First-principles data

Compound, Case, Functional, Remark, Result
bare W(110), "WF6 adsorbed on a full inhibitor layer of acetylacetone (enol) (bound by Hacac → C5H7O2* + ½ H2; 2.7 per nm²), 1.48 nm² cell", transition-state theory on r2SCAN+rVV10, "not checked against measurements; the adsorbed precursor is ionized, so this holds only at about one per cell; with estimated vibrations", "Arrhenius activation energy of molecular desorption at 400 °C 0.64 eV; log10 of the pre-exponential factor for molecular desorption in s⁻¹ at 400 °C 15.5; log10[k_des,mol (s⁻¹)] at 250 °C 9.3; log10[k_des,mol (s⁻¹)] at 400 °C 10.7; log10[k_des,mol (s⁻¹)] at 550 °C 11.6"
a-HfO2 with 6.7 F/nm², "HfCl4 adsorbed, 1.19 nm² supercell, gas pressure 10 Pa", transition-state theory on ωB97M-V//r2SCAN+rVV10, not checked against measurements; includes a rearrangement of the surface; one patch of a glass that a learned potential made; the slab has a lower form, "lg θeq for molecular adsorption at 250 °C, with no reactions considered 0.0"
clean TiN(100), "bis(N,N'-diisopropylacetamidinato)manganese adsorbed on a full inhibitor layer of aniline (bound by aniline → C6H6N* + ½ H2; 4.5 per nm²), less one molecule per cell,, 1.78 nm² supercell, gas pressure 10 Pa", transition-state theory on optB88-vdW//r2SCAN+rVV10, not checked against measurements; with estimated vibrations, "lg θeq for molecular adsorption at 250 °C, with no reactions considered -6.3"
bare Cu(111) slab, "reaction Hf(NMe2)4 → Hf(NMe2)3* + NMe2* (Hf(NMe2)4 = tetrakis(dimethylamido)hafnium) at a full inhibitor layer of butanoic acid (bound by nPrCOOH → C4H7O2* + ½ H2; 6.1 per nm²), less one molecule per cell,, 1.48 nm² supercell, gas pressure 10 Pa", transition-state theory on optB88-vdW//r2SCAN+rVV10, "not checked against measurements; a higher saddle may lie on the way; a surface atom is drawn up, over an unknown barrier; an unconfirmed saddle; the inhibitors move aside, over an unknown barrier; with estimated vibrations", decadic logarithm of the rate coefficient in s⁻¹ for reaction out of the adsorbed state at 250 °C -17.6